Calculated properties

formula & space group & case & lab value & theory & remark & result \\
\hline
Ra3Sr3Se2O4 & P-1 & on the lattice of Ra3Sr3S2O4 & - & r²SCAN & - & calculated smallest direct gap 2.482 eV \\
monoclinic Cl$_2$HgO$_2$Sr$_2$ & C2/m & +1% biaxial strain parallel to (001) & - & LAK & - & calculated smallest direct gap 4.391 eV \\
NaLiSe & P4/nmm & - & - & GGA-PBEsol & - & calculated smallest direct gap 2.405 eV \\
monoclinic HfS$_{10}$Ti$_4$ & C2/m & +1.6% biaxial strain parallel to (001) & - & rVV10 & - & calculated smallest direct gap 0.260 eV \\
rhombohedral NbRb$_3$SeTe$_3$ & R3m & -1.2% biaxial strain parallel to (0001) & - & HSE & - & calculated smallest direct gap 1.888 eV \\
tetragonal BiKO$_6$Ti$_2$ & P4mm & - & K0.5Bi0.5TiO3 (alloy, P4mm): optical gap = 3.01 eV (ceramic, direct, (αhν)^2 plot, UV-visible Tauc plot) & HSE & doubtful: it relaxed to a cell whose proportions differ from the given one's by over 8% & calculated smallest direct gap 4.293 eV \\
monoclinic As$_5$B$_4$Ga & Cm & - & - & GGA-PBEsol & - & calculated smallest direct gap 0.617 eV \\
cubic spinel germanium(IV) nitride & - & under uniaxial strain of +3% in the [111] direction, other dimensions fixed & - & r²SCAN & - & calculated smallest direct gap 2.193 eV \\
Mg3AlGaSe6 & R3m & +1.5% uniaxial strain along [1-100] & - & rVV10 & doubtful: the gap is so narrow that the bands may be crossed or inverted & calculated smallest direct gap 0.033 eV \\
orthorhombic As$_4$Ga$_5$P & Imm2 & - & GaP0.2As0.8 (alloy, F-43m): band gap = 1.65 eV (300 K, direct, electroreflectance) & DFT-LDA & - & calculated smallest direct gap 0.529 eV \\
tetragonal BiCa$_2$Rb$_2$Sb & P4mm & +3% axial strain in the [100] direction & - & HISS+SOC & - & calculated smallest direct gap 1.550 eV \\
SiGe7 & P-4m2 & -1% uniaxial strain along [110] & - & HSE & - & calculated smallest direct gap 1.084 eV; energy relative to the unstrained cell 0.766 meV/atom; uniaxial stress, positive in tension -1.085 GPa \\
monoclinic Ba$_2$BrCIN$_2$ & Cm & - & - & DFT-LDA & doubtful: the result may owe much to the strain of another method's geometry & calculated smallest direct gap 3.768 eV \\
trigonal Hf$_2$S$_3$Se$_3$Sn & P3m1 & - & - & HSE & - & calculated smallest direct gap 1.727 eV \\
rhombohedral MgPb$_2$S$_5$Zn$_2$ & R3m & - & - & HSE & - & calculated smallest direct gap 1.927 eV; hole mass (harmonic mean over directions) 0.381 m_e \\
tetragonal AlInSb$_2$ & P$\bar{4}$m2 & - & - & DFT-LDA & - & calculated smallest direct gap 0.254 eV \\
monoclinic OS$_3$Si$_2$ & C2 & +2% biaxial strain parallel to (010) & - & WC & - & calculated smallest direct gap 3.272 eV \\
rhombohedral O$_{11}$Ta$_2$W$_2$ & R$\bar{3}$m & - & - & HSE06+D3 & - & calculated smallest direct gap 4.293 eV \\
rhombohedral KLuO$_2$ & R$\bar{3}$m & - & - & SCAN & - & calculated smallest direct gap 4.285 eV \\
orthorhombic PdRb$_2$Se$_2$ & Immm & - & - & r²SCAN & - & calculated smallest direct gap 1.589 eV \\
Ba4As2HBr & R-3m & +1.5% biaxial strain in the (0001) plane & - & DSH & - & calculated smallest direct gap 2.615 eV \\
tetragonal AsB$_4$P$_2$Sb & P$\bar{4}$m2 & -3% axial strain in the [001] direction & - & HSE & - & calculated smallest direct gap 1.341 eV \\
trigonal Hg$_3$Mg$_3$S$_4$Te$_2$ & P3m1 & - & - & HSE & - & calculated smallest direct gap 0.528 eV; hole mass (harmonic mean over directions) 0.421 m_e \\
tetragonal CdMg$_2$S$_5$Zn$_2$ & I$\bar{4}$m2 & +1.5% biaxial strain parallel to (001) & - & DD-RSH-CAM & - & calculated smallest direct gap 4.074 eV \\